r2SCAN meta-GGA gives the (111) surface of Ba7MgW8N24 (space group P1) a surface energy γ of 0.80 J/m^2.

r2SCAN meta-GGA gives the (0001) surface of CaNi2Zn3 (space group P6/mmm) (no spin) a surface energy γ of 1.39 J/m^2.

r2SCAN meta-GGA gives hexagonal B₂LaPt₈Sr(101̄1) (space group P6/mmm, No. 191) a surface energy γ of 1.52 J/m^2.

r2SCAN meta-GGA gives orthorhombic Ni₄Pb₃Sn(102) (space group Pmmn, No. 59) (spin polarization neglected) a surface energy γ of 0.97 J/m^2.

r²SCAN+rVV10 gives the (10-1) surface of Bi4As3S (space group Pm) a surface energy γ of 0.40 J/m^2.

r2SCAN meta-GGA predicts that the (110) surface of Ta18CdGe11 (space group C2) has a surface energy γ of 1.64 J/m^2.

r2SCAN meta-GGA gives the (221) surface of V6CoPd (space group Pm-3) a surface energy γ of 2.76 J/m^2.

r²SCAN+rVV10 predicts that tetragonal Ag₃SnTe₄(100) (space group I4̄2m, No. 121) has a surface energy γ of 0.32 J/m^2.